Task: estimate the DFT-r2SCAN result for Br substituting for S in In2Ga2SSe3 [P3m1] (1 in 4) (remark: doubtful: the moment doesn't fit the electron count, so bands are partly filled on this k-mesh).
Answer: net magnetic moment of the simulation cell (spin only) 0.556 μ_B and highest spin moment of any atom 0.036 μ_B

Q: What does DFT (LDA) give for titanium substituting for zirconium (TiZr) in zirconium tin sulfide ZrSnS4 [P-3m1] (on 1 of 4 sublattice sites)?
A: The substitution energy E_sub is 1.0 eV.

Task: estimate the PBE+D3(BJ) result for a sheet of Pt3SSe5 [Cm] (2 layers) (remark: doubtful).
Answer: conduction band minimum below the vacuum level 4.4 eV

Task: estimate the PET-MAD-S 1.6 (machine-learned potential) result for Sc2Ga3AlN6 [P3m1].
Answer: heat of formation -1.1 eV atom⁻¹